{"compound": "OH-terminated α-cristobalite SiO2(101), 4.9 single SiOH/nm²", "system": "reaction O-SiMe3* + ZrCl4 → O-ZrCl3* + SiMe3Cl (inhibitor's displacement; following O-H* + SiMe3(NMe2) → O-SiMe3* + HNMe2; the grafted Si is bonded to one O of the surface), 1.63 nm² supercell", "method": "r2SCAN+rVV10", "Zr-O distance at the transition state (a bond that the reaction forms) [Å]": 2.19, "Si-Cl distance at the transition state (a bond that the reaction forms) [Å]": 2.77, "Si-O distance at the transition state (a bond that the reaction breaks) [Å]": 2.48, "Zr-Cl distance at the transition state (a bond that the reaction breaks) [Å]": 2.42, "lower bound on the transition state's imaginary frequency [cm-1]": 153}
{"compound": "amorphous InGaZnO4 with 6.9 OH groups/nm²", "system": "surface O atom (bonded to Ga, and to Si of the adsorbate; 0.6 Å below the adsorbate-free surface's top heavy atom) beside the adsorbed product of the step O-H* + Si(OEt)4 → O-Si(OEt)3* + EtOH, surface coverage 0.86 nm⁻²", "method": "HSE06 ΔSCF on r2SCAN+rVV10 geometries", "remark": "its lab check passed, but had no case like this; one small patch, and a learned potential made the glass; the surface is metastable, as it has a lower form; the product may have lower forms", "core-level O 1s binding energy (from the vacuum level of the adsorbate-free surface, calibrated to one measured line) [eV]": 535.85, "core-level O 1s binding-energy shift (relative to the substrate's own line) [eV]": 1.32}